First-principles data

Calculations on the reaction O-H* + YCp3 → O-Y(C5H5)2* + CpH (first ligand exchange) on α-cristobalite SiO2(101) with 4.9 single silanols per nm² (1.63 nm² cell) with transition-state theory on HSE06-D3(BJ)//r2SCAN+rVV10 (remark: r2SCAN+rVV10 missed its lab check on barriers; the products lie above the transition state) yield a log10 of the surface reaction rate constant in s⁻¹, starting from the adsorbed state, at 100 °C of 4.8, a log10 of the surface reaction rate constant in s⁻¹, starting from the adsorbed state, at 200 °C of 6.5, a log10 of the surface reaction rate constant in s⁻¹, starting from the adsorbed state, at 300 °C of 7.6 and a log10 of the surface reaction rate constant in s⁻¹, starting from the adsorbed state, at 400 °C of 8.4.
With transition-state theory on HSE06-D3(BJ)//r2SCAN+rVV10, we obtain for the etch step (*Si)2(*SiF)SiF → (*Si)2SiF2 + *Si (F moving from its neighbour; once the site has reacted with 1 F2) on bare Si(100) with tilted surface dimers in a p(2×2) arrangement (surface unit cell of 1.18 nm²) (remark: r2SCAN+rVV10 missed its lab check on barriers) a lg(k/s⁻¹) for passage over the barrier at 25 °C of -20.0, a lg(k/s⁻¹) for passage over the barrier at 250 °C of -5.8 and a lg(k/s⁻¹) for passage over the barrier at 600 °C of 1.8.
With transition-state theory on RPBE//r2SCAN+rVV10, we obtain for the reaction Cl* + H* → HCl(g) (recombinative desorption) with one atom from each of two neighbouring top atoms that aren't dimerised (SiH-Cl and SiH-H) on Si-monolayer-covered Ge(001)-(2×1), H-terminated except at the reaction site (surface cell area 2.56 nm²) (remark: r2SCAN+rVV10 missed its lab check on barriers; a lower path may exist) a log10[k(300 °C)/s⁻¹] of -4.4, a log10[k(400 °C)/s⁻¹] of -1.8 and a log10[k(500 °C)/s⁻¹] of 0.1.
Calculations on the reaction N-H* + SiCl4 → N-SiCl3* + HCl (first ligand exchange) on β-Si3N4(0001) with 6.0 NH2 and 6.0 NH per nm² (1.50 nm² cell) with transition-state theory on ωB97M-V//r2SCAN+rVV10 (remark: r2SCAN+rVV10 missed its lab check on barriers; a lower path may exist) yield a log10 of the surface reaction rate constant in s⁻¹, starting from the adsorbed state, at 300 °C of 11.4 and a log10 of the surface reaction rate constant in s⁻¹, starting from the adsorbed state, at 400 °C of 11.6.